wurtzite GaN (P6_3mc, No. 186), Be_Ga–Zn_Ga, charge -1, spin 1/2, about C1 symmetry, nucleus: Ga with 4 N at 1.93 to 1.96 Å, 1.96 Å from the atom with the most spin | r²SCAN on HSE06 geometries (remark: the isotropic part lacks core polarization; in a test radical the isotropic part was over 25% off the all-electron value) | ⁶⁹Ga isotropic hyperfine coupling: -93.6 MHz | b(⁶⁹Ga) (axial hf term, A∥ = a + 2b): 2.40 MHz
monoclinic Ga2O3, Ca_Ga–Ti_Ga, charge +1, spin 1/2, on the Ga site with 6 O at a mean 2.00 Å and the Ga site with 6 O at a mean 2.00 Å, about C1 symmetry, nucleus: Ga with 6 O at 1.94 to 2.08 Å, 4.39 Å from the atom with the most spin | hybrid DFT (HSE06) (remark: the isotropic part lacks core polarization) | ⁶⁹Ga isotropic hyperfine coupling: -9.10 MHz | b(⁶⁹Ga) (axial hf term, A∥ = a + 2b): 0.75 MHz